Computed values

Q: What does optB88-vdW give for a (100)-oriented AgF6FeK surface (C2) (11.8 Å slab) (remark: doubtful: it includes the strain energy of another functional's geometry)?
A: The surface energy is 0.50 J/m².

Q: What does r2SCAN give for a (001)-oriented Au8V surface (I4/mmm) (4.0 Å slab) (remark: not the ground state)?
A: The surface energy is 1.18 J/m².

Task: estimate the BEEF-vdW result for a (101)-oriented BaCaPt surface (P4/nmm) (12.2 Å slab) (remark: doubtful: it includes the strain energy of another functional's geometry).
Answer: surface energy 0.59 J/m²

Q: What does PET-OMat-S (machine-learned potential) give for the (010) surface of In5PAs3Sb (Imm2) (8.7 Å film)?
A: The surface energy is 0.42 J/m².